[DFT-HSE06] rhombohedral MgPbF6 [R-3], Bi on the Pb site, 1 of 4 replaced (remark: doubtful: it includes the strain energy of another functional's geometry): substitutional energy = -0.04 eV
[SOGGA] rhombohedral Hg2SeTe [R3m], Cd on the Hg site (next to 4 Te), 1 of 16 replaced (remark: doubtful: it includes the strain energy of another functional's geometry): substitutional energy = -0.39 eV